First-principles data

| Crystal | Symmetry | Functional | Volume [Å³ per atom] |
|---|---|---|---|
| As3Ga3N4Sb2 | P3m1 | rVV10 | 18.2 |
| InSe | Pnnm | DFT (PBEsol) | 25.5 |
| TiSnSi2O8 | Pm | DFT (PBE) | 9.9 |
| Ni₃Al₄ | C2/m | DFT (PBE) | 14.5 |